First-principles data

Ho3ScO6 in Ia-3 | HSE06, on r²SCAN+rVV10's cells (remark: 4f levels left out) | HSE06 bandgap deformation potential dE_g/dlnV -2.75 eV | HSE06 gap pressure coefficient ∂E_g/∂p 16.7 meV per GPa